monoclinic ordered Hf0.5Zr0.25Ti0.25Se2 (C2/m) by HLE17 -> calculated smallest valence-to-conduction band gap at the same k-point 0.401 eV
monoclinic SnPtS2Se2 (Cm), two-dimensional (2D) nanosheet, 1 layer thick by r2SCAN+D3(BJ) (remark: doubtful) -> VBM depth below vacuum 5.7 eV